{"formula": "clean (110) surface of molybdenum", "case": "reaction MoO2Cl2 → MoO2Cl* + Cl* at a full inhibitor layer of trichloro(propyl)silane (bound by Si(nPr)Cl3 → SiC3H7* + 3 Cl*; 2.0 per nm²), less one molecule per cell,, 1.54 nm² cell", "xc": "rev-vdW-DF2//r2SCAN+rVV10", "remark": "not checked against measurements; an unconfirmed saddle; the inhibitors move aside, over an unknown barrier; the reference layer relaxed to a lower form", "transition-state energy (relative to the separated reactants) [eV]": -3.62, "activation barrier (from the adsorbed state) [eV]": 0.09}
{"formula": "amorphous SiO2 with 4.1 OH/nm²", "case": "reaction MoOF4 → MoOF3* + F* at a full inhibitor layer of (dimethylamino)trimethylsilane (bound by SiMe3(NMe2) + H* → SiC3H9* + C2H7N; 2.8 per nm²), less one molecule per cell,, 1.45 nm² cell", "xc": "optB88-vdW//r2SCAN+rVV10", "remark": "not checked against measurements; an unconfirmed saddle; one patch of a glass that a learned potential made; the slab has a lower form", "transition-state energy (relative to the separated reactants) [eV]": 0.04, "activation barrier (from the adsorbed state) [eV]": 0.85, "shift of the transition-state energy by the inhibitor (inhibited less uninhibited surface, each at its best site) [eV]": 0.27}
{"formula": "amorphous Al2O3 with 7.2 OH/nm²", "case": "reaction Mo(CO)6 → Mo(CO)5* + CO at a full inhibitor layer of acetylacetone (enol) (bound by Hacac + OH* → C5H7O2* + H2O; 3.6 per nm²), less one molecule per cell,, 1.11 nm² cell", "xc": "r2SCAN+rVV10", "remark": "not checked against measurements; one patch of a glass that a learned potential made; the slab has a lower form", "transition-state energy (relative to the separated reactants) [eV]": 1.15, "activation barrier (from the adsorbed state) [eV]": 1.65, "reaction energy (from the separated reactants to the adsorbed products) [eV]": 0.89, "reaction energy (from the separated reactants to the separated products) [eV]": 0.72}
{"formula": "a-Si3N4 with 4.3 NH2/nm² and 4.3 NH/nm²", "case": "reaction N-H* + Hf(NMe2)4 → N-Hf(NMe2)3* + HNMe2 (Hf(NMe2)4 = tetrakis(dimethylamido)hafnium) at a full inhibitor layer of hexafluoroacetylacetone (enol) (bound by Hhfac + NH2* → C5HO2F6* + NH3; 1.7 per nm²), 1.16 nm² cell", "xc": "HSE06-D3(BJ)//r2SCAN+rVV10", "remark": "not checked against measurements; its edge-sharing tetrahedra may be unusually reactive; one patch of a glass that a learned potential made; the slab has a lower form", "transition-state energy (relative to the separated reactants) [eV]": 1.60, "activation barrier (from the adsorbed state) [eV]": 2.19, "shift of the transition-state energy by the inhibitor (inhibited less uninhibited surface, each at its best site) [eV]": 2.53, "reaction energy (from the separated reactants to the separated products) [eV]": 1.78}
{"formula": "clean (0001) surface of ruthenium", "case": "reaction RuO4 → RuO3* + O* at a full inhibitor layer of ethanethiol (bound by EtSH → C2H5S* + ½ H2; 6.3 per nm²), less one molecule per cell,, 1.57 nm² cell", "xc": "optB88-vdW//r2SCAN+rVV10", "remark": "not checked against measurements; an unconfirmed saddle; the inhibitors move aside, over an unknown barrier", "transition-state energy (relative to the separated reactants) [eV]": -2.65, "shift of the transition-state energy by the inhibitor (inhibited less uninhibited surface, each at its best site) [eV]": 1.91}
{"formula": "amorphous HfO2 with 6.7 OH/nm²", "case": "reaction O-[C5H13O2Si]* + Hf(OtBu)4 → O-Hf(OtBu)3* + [C5H13O2Si]OtBu* (Hf(OtBu)4 = tetrakis(tert-butoxo)hafnium) at a full inhibitor layer of trimethoxy(propyl)silane (bound by Si(nPr)(OMe)3 + H* → SiC5H13O2* + CH4O; 2.5 per nm²), 1.19 nm² cell", "xc": "HSE06-D3(BJ)//r2SCAN+rVV10", "remark": "not checked against measurements; a higher saddle may lie on the way; an unconfirmed saddle; one patch of a glass that a learned potential made", "transition-state energy (relative to the separated reactants) [eV]": 2.45}
{"formula": "hydroxylated ZrO2(-111) in the monoclinic phase, with 4.5 bridging OH/nm²", "case": "reaction [C4H9O]* + Ru(tmm)(CO)3 → [C4H9O]Ru(tmm)(CO)2* + CO (Ru(tmm)(CO)3 = tricarbonyl(trimethylenemethane)ruthenium) at a full inhibitor layer of butanal (bound by butanal + H* → C4H9O*; 3.0 per nm²), 1.33 nm² cell", "xc": "rev-vdW-DF2//r2SCAN+rVV10", "remark": "not checked against measurements; an unconfirmed saddle", "transition-state energy (relative to the separated reactants) [eV]": 1.73, "activation barrier (from the adsorbed state) [eV]": 2.21}
{"formula": "amorphous TiO2 with 4.1 OH per nm²", "case": "reaction O-H* + Ru(EtCp)2 → O-Ru(EtCp)* + EtCpH (Ru(EtCp)2 = bis(ethylcyclopentadienyl)ruthenium) at a full inhibitor layer of pyridine (bound by pyridine + H* → C5H6N*; 1.4 per nm²), less one molecule per cell,, 1.46 nm² cell", "xc": "rev-vdW-DF2//r2SCAN+rVV10", "remark": "not checked against measurements; one patch of a glass that a learned potential made", "transition-state energy (relative to the separated reactants) [eV]": 1.01, "activation barrier (from the adsorbed state) [eV]": 1.81, "shift of the transition-state energy by the inhibitor (inhibited less uninhibited surface, each at its best site) [eV]": 0.55, "reaction energy (from the separated reactants to the adsorbed products) [eV]": 0.31, "reaction energy (from the separated reactants to the separated products) [eV]": 1.15}
{"formula": "pristine C54-TiSi2(001)", "case": "reaction [C4H12NSi]* + Hf(NMe2)4 → NMe2* + [C4H12NSi]Hf(NMe2)3* (Hf(NMe2)4 = tetrakis(dimethylamido)hafnium) at a full inhibitor layer of bis(dimethylamino)dimethylsilane (bound by SiMe2(NMe2)2 → SiC4H12N* + C2H6N*; 1.3 per nm²), 1.57 nm² cell", "xc": "optB88-vdW//r2SCAN+rVV10", "remark": "not checked against measurements; from a constrained structure, not a true saddle; other bonds change too; the slab has a lower form", "transition-state energy (relative to the separated reactants) [eV]": 2.74, "activation barrier (from the adsorbed state) [eV]": 3.63}
{"formula": "clean (111) surface of copper", "case": "reaction CoCp2 → C10H9Co* + H* (by C-H scission; CoCp2 = bis(cyclopentadienyl)cobalt) at a full inhibitor layer of acetylacetone (enol) (bound by Hacac → C5H7O2* + ½ H2; 2.7 per nm²), 1.48 nm² cell", "xc": "optB88-vdW//r2SCAN+rVV10", "remark": "not checked against measurements; the inhibitors move aside, over an unknown barrier", "transition-state energy (relative to the separated reactants) [eV]": 0.92, "activation barrier (from the adsorbed state) [eV]": 1.83, "shift of the transition-state energy by the inhibitor (inhibited less uninhibited surface, each at its best site) [eV]": 0.91, "reaction energy (from the separated reactants to the adsorbed products) [eV]": -0.10}
{"formula": "methyl-terminated OSG (SiCOH) with Me/Si ≈ 0.67 (Si27C18O45H54 cell)", "case": "reaction Si-CH3 + H2O → Si-OH + CH4 of one molecule with one Si-CH3 bond, at one 1.83 Å bond picked for a low transition state, with the attacked Si bonded to 3 O and 1 C, and the leaving C to 3 H and 1 Si at angles of 111°, 111° and 111° to the bond", "xc": "PBE0-D3(BJ) on r2SCAN+rVV10 geometries", "remark": "barely checked against measurements; the glass is a bond-switching model; probably about 0.2 eV too low, to judge by coupled cluster on molecules", "transition-state energy (relative to the free gas and the empty glass) [eV]": 1.69, "activation barrier (from the molecule's lowest state beside the bond) [eV]": 2.00}
{"formula": "amorphous Ta2O5 with 4.7 OH/nm²", "case": "reaction Ru(tmm)(CO)3 → Ru(tmm)(CO)2* + CO (Ru(tmm)(CO)3 = tricarbonyl(trimethylenemethane)ruthenium) at a full inhibitor layer of trimethoxy(propyl)silane (bound by Si(nPr)(OMe)3 + H* → SiC5H13O2* + CH4O; 1.6 per nm²), 1.27 nm² cell", "xc": "ωB97M-V//r2SCAN+rVV10", "remark": "not checked against measurements; an unconfirmed saddle; one patch of a glass that a learned potential made; the slab has a lower form", "transition-state energy (relative to the separated reactants) [eV]": 0.91, "activation barrier (from the adsorbed state) [eV]": 1.63, "shift of the transition-state energy by the inhibitor (inhibited less uninhibited surface, each at its best site) [eV]": 0.27}
{"formula": "a-SiO_x with x = 1.75 (simulation cell: Si40O70)", "case": "reaction Si-O + NH3 → Si-NH2 + H-O of one molecule with one Si-O bond, at one 1.63 Å bond picked for a low transition state, with the attacked Si bonded to 4 O, and the leaving O to 2 Si at an angle of 137° to the bond", "xc": "r2SCAN+rVV10", "remark": "barely checked against measurements; the glass is a bond-switching model; probably about 0.2 eV too low, to judge by coupled cluster on molecules", "transition-state energy (relative to the free gas and the empty glass) [eV]": 0.40, "activation barrier (from the molecule's lowest state beside the bond) [eV]": 1.01}
{"formula": "TiN(100) (clean surface)", "case": "reaction [C6H5N]H* + Hf(NMe2)4 → [C6H5N]Hf(NMe2)3* + HNMe2 (Hf(NMe2)4 = tetrakis(dimethylamido)hafnium) at a full inhibitor layer of aniline (bound by aniline → C6H6N* + ½ H2; 4.5 per nm²), less one molecule per cell,, 1.78 nm² cell", "xc": "rev-vdW-DF2//r2SCAN+rVV10", "remark": "not checked against measurements; from a constrained structure, not a true saddle", "transition-state energy (relative to the separated reactants) [eV]": 1.01, "activation barrier (from the adsorbed state) [eV]": 1.60}
{"formula": "clean (110) surface of tungsten", "case": "reaction [S]* + Ru(tmm)(CO)3 → [S]Ru(tmm)(CO)2* + CO (Ru(tmm)(CO)3 = tricarbonyl(trimethylenemethane)ruthenium) at a full inhibitor layer of butanethiol (bound by BuSH → C4H9* + S* + ½ H2; 2.7 per nm²), less one molecule per cell,, 1.48 nm² cell", "xc": "rev-vdW-DF2//r2SCAN+rVV10", "remark": "not checked against measurements; a lower path may exist; the top may be a constrained point on the way into the layer", "transition-state energy (relative to the separated reactants) [eV]": -0.39}
{"formula": "amorphous MoO3 with 4.1 OH per nm² (a model of molybdenum's native oxide)", "case": "reaction aniline → NHPh* + H* (by N-H scission), 1.46 nm² cell", "xc": "optB88-vdW//r2SCAN+rVV10", "remark": "r2SCAN+rVV10 missed its lab check on barriers; a spin crossing wasn't calculated; its electronic state is in doubt; one patch of a glass that a learned potential made; the path was followed in a higher electronic state", "transition-state energy (relative to the separated reactants) [eV]": 0.26}